r2SCAN gives TaNiGe [No. 189] a ρ_calc of 12.28 g/cc, a mean nearest-neighbour distance of 2.477 angstrom, a lattice parameter a of 6.265 angstrom, a c-axis lattice parameter of 3.728 angstrom and a minimum Ni–neighbor distance d_min of 2.396 angstrom.